Calculated properties

Fe3Co3Pt2 (Pmm2), 1 + 1 superlattice
functional: DFT-PBEsol
remark: doubtful
density of states within about 0.4 eV of the Fermi level: 1.235 states/eV per atom
spin polarisation near the Fermi level: -24.95 %

Al2 As2 Ga1 In1 Sb2 (P2, No. 3), 1 + 1 superlattice
functional: DFT-HSE06
density of states within about 0.4 eV of the Fermi level: 0.298 states/eV per atom

As1 Ge2 P1 (Amm2, No. 38), 3 + 3 superlattice
functional: SOGGA
remark: doubtful: the k-mesh, or the interpolation on it, may be too coarse
density of states within about 0.4 eV of the Fermi level: 0.241 states/eV per atom

Bi1 Ge1 P1 Sn1 Zn1 (P1, No. 1)
functional: DFT-r2SCAN
density of states within about 0.4 eV of the Fermi level: 0.155 states/eV per atom